First-principles data

Al1 Mn1 P1 S6 Y3 (P1) (middle pair) was studied in optB88-vdW (remark: not the ground state; doubtful: the moment doesn't fit the electron count, so bands are partly filled on this k-mesh), where its net spin magnetic moment per cell equals 7.594 Bohr magnetons and its largest single-site spin moment (m_max) equals 3.605 Bohr magnetons.